| Formula | System | Functional | Remark | Standard deviation over sites of the formation energy (charge -1) [eV] |
|---|---|---|---|---|
| an O vacancy holding one H in amorphous Ga-Zn oxide (Ga:Zn = 2:1) | Fermi level at the conduction band minimum, against ½O2 and ½H2 | DFT-r2SCAN | a learned potential made the glass; not checked against measurements; some of its traps are shallow in r2SCAN, and may ionise in a larger cell | 0.44 |
| Cl_i defect in amorphous In-Ga-Zn oxide, cation ratio In:Ga:Zn = 2:1:1 | E_F = E_CBM, μ = ½E(Cl2) | HSE06 (relaxed in HSE06) | a learned potential made the glass; not checked against measurements | 0.64 |